* (100) CaZn$_{3}$Ga surface in I4mm, 6.3 Å film: MACE-MPA-0 (machine-learned potential) surface energy 0.82 J m⁻²
* (100) Y$_{2}$ScGe$_{2}$ surface in P4/mbm, 14.5 Å film: HISS (remark: doubtful: it includes the strain energy of another functional's geometry) surface energy 1.57 J m⁻²